First-principles data

Mn(HSO₄)₂·H₂O [P2₁/c, #14] / r²SCAN+U+rVV10 / shear elastic modulus 20.9 GPa / modulus of elasticity 50.6 GPa / Poisson's ratio 0.21 / crystal density 2.74 g/cm^3 / inverse volume compressibility 29.0 GPa / AU 1.1
Sm₂SeCl₄ [C2/c, #15] / r²SCAN+rVV10 / effective mass of electrons 2.40 mₑ
C14H16N6O2 [Cc] / r²SCAN+rVV10 / effective mass of electrons 22.00 mₑ
ytterbium iron garnet (Yb₃Fe₅O₁₂) / r²SCAN+U / zz component of the O electric-field-gradient tensor in its principal axis system 2.69 ×10²¹ V/m² / oxygen electric field gradient (EFG) asymmetry parameter 0.75 / O quadrupolar coupling magnitude 1.67 MHz / maximum oxygen nuclear quadrupole resonance (NQR) frequency 0.460 MHz
Rb₂GaPu₃O₁₂ [C2/m, #12] / r²SCAN / magnetic moment per atom 0.17 μB per atom
Ba3Zr2S6 [R-3c] / r²SCAN+rVV10 / minimum Zr–S interatomic distance 2.58 Å / minimum Ba–S interatomic distance 3.12 Å
CsCl₂F [P4/mmm, #123] / r²SCAN with spin–orbit coupling / SOC-induced valence-band spin splitting 0.00 meV / spin-splitting coefficient αVB 0.00 eV Å / CB spin splitting 0.00 meV / k-linear conduction-band spin-splitting coefficient 0.00 eV Å
VCu₂ [P6/mmm, #191] / r²SCAN / partial DOS of V 3d states at EF per eV and V atom 0.62 / partial DOS of Cu 3d states at EF per eV and Cu atom 0.065
Fe4Rh3Pd2 [C2/m] / r²SCAN / minimum Fe–Rh interatomic distance 2.48 Å / nearest-neighbour spacing d(Fe–Fe) 2.50 Å / minimum Fe–Pd interatomic distance 2.59 Å
Ta₃Al₂C [P4₁32, #213] / r²SCAN / free-carrier plasma energy without interband screening 2.20 eV / ħω of the lowest plasmon 20.04 eV / solar-weighted absorptance of an optically thick sample 45 % / T_lum (film thickness 10 nm) 20 % / interband ε2 averaged over 800–2500 nm 36
MgTa₂N₄ [Cmcm, #63] / r²SCAN / r2SCAN Eg w/o SOC 0.78 eV
VPd12Bi3 [P4/mmm] / r²SCAN / average Bader volume of V 10.6 Å3 / average Bader volume of Pd 16.6 Å3 / average Bader volume of Bi 18.7 Å3
Ca₂IrGa₂ [C2/c, #15] / r²SCAN / free-carrier plasma frequency 3.15 eV / RMS Fermi velocity 3.64 ×10⁵ m/s / λ × ρ0 19.6 ×10⁻¹⁶ Ω m² / lowest plasma frequency ωp 2.73 eV / maximum plasma frequency 3.60 eV / resistivity scaling figure of merit ρλ for the best axis 16.3 ×10⁻¹⁶ Ω m²
Zr₂CuGe₄ [Cmcm, #63] / r²SCAN / bulk modulus K 122 GPa
Cs₃ICl₆ [Pbam, #55] / r²SCAN+rVV10 / minimum I–Cl interatomic distance 2.52 Å / nearest-neighbour spacing d(Cl–Cl) 3.27 Å / minimum Cs–Cl interatomic distance 3.48 Å
SrAuO2 [Pmma] / r²SCAN / average net Bader charge per Sr atom 1.60 e / average net Bader charge per Au atom 0.65 e / average net Bader charge per O atom -1.13 e